Simulation summary

BiGeSbO5 (space group Cc) by r2SCAN+rVV10 → net magnetic moment μ 0.0 μ_B/atom
CdGeTe2 (space group R3m) by r2SCAN+rVV10 → net magnetic moment μ 0.0 μ_B/atom
cubic SF7B (space group #196) by optB86b-vdW → net magnetic moment μ 0.0 μ_B/atom
Y2BiO (space group P4/nmm) by DFT-r2SCAN → net magnetic moment μ 0.0 μ_B/atom
Cu3CoAl2O6 (space group P63/mcm) by r2SCAN+U → net magnetic moment μ 0.0 μ_B/atom
triclinic Sn3Ga6Be2B2O20 (space group #2) by DFT-HSE06 → net magnetic moment μ 0.0 μ_B/atom
rhombohedral GaFeBi2O6 (space group #146) by r2SCAN+U → net magnetic moment μ 0.0 μ_B/atom
cubic AlLaSrGeO6 (space group #216) by DFT-r2SCAN → net magnetic moment μ 0.0 μ_B/atom